Formula; Case; Method; Remark; Energy relative to the rutile phase [meV per formula unit]
TiO2 (α-PbO2 prototype, 8 f.u.) with 1 Dy-for-Ti and 1 Ta-for-Ti substitutions; lowest-energy config. found, stress σ = 0; DFT (LDA); "the same calculation in r2SCAN+rVV10 missed its lab check; the α-PbO2-type cell is partly reconstructed; these methods wrongly put other TiO2 phases below rutile; the α-PbO2-type cell's phonons weren't tested"; -129.3
anatase TiO2 with 1 Ca for Ti and 1 O vacancy in 12 formula units; lowest arrangement found, stress-free; DFT (LDA); "the same calculation in r2SCAN+rVV10 missed its lab check; the rutile cell is partly reconstructed; the rutile cell can't hold a distortion that may lower it; these methods wrongly put other TiO2 phases below rutile"; -74.9
α-PbO2-type TiO2 with 2 La for Ti and 1 Mo for Ti in 8 formula units; lowest arrangement found, stress-free; DFT (LDA); "the same calculation in r2SCAN+rVV10 missed its lab check; the rutile cell is partly reconstructed; the α-PbO2-type cell is partly reconstructed; these methods wrongly put other TiO2 phases below rutile; the α-PbO2-type cell's phonons weren't tested"; -274.6
brookite-type TiO2 with 2 Dy on the Ti sublattice and 1 vacancy on the O sublattice per 8 formula units; lowest-energy config. found, stress σ = 0; DFT (LDA); "the same calculation in r2SCAN+rVV10 missed its lab check; the brookite cell is probably only metastable; the brookite cell is partly reconstructed; these methods wrongly put other TiO2 phases below rutile; the brookite cell's phonons weren't tested"; -89.0